Calculated properties

amorphous SiO2 with 4.1 OH per nm², reaction O-[C4H12NSi]* + TiCl4 → O-TiCl3* + [C4H12NSi]Cl at a full inhibitor layer of bis(dimethylamino)dimethylsilane (bound by SiMe2(NMe2)2 + H* → SiC4H12N* + C2H7N; 2.1 per nm²), less one molecule per cell,, 1.45 nm² cell, gas at 10 Pa by transition-state theory on rev-vdW-DF2//r2SCAN+rVV10 (remark: not checked against measurements; one patch of a glass that a learned potential made; the reference layer relaxed to a lower form; the slab has a lower form; with estimated vibrations) => log10 of the net turnover frequency in s⁻¹ at 150 °C, neglecting competing reactions -16.1, log10 of the net turnover frequency in s⁻¹ at 250 °C, neglecting competing reactions -13.0, log10 of the net turnover frequency in s⁻¹ at 350 °C, neglecting competing reactions -10.9